Computed values

[r²SCAN] O7STe2 (space group Pmn21, orthorhombic): density = 4.24 g/cm³, energy above competing phases = 18 meV/atom, cohesive energy = 3.93 eV/atom; vs experiment: density 4.61 g/cm³ (calculated from X-ray cell)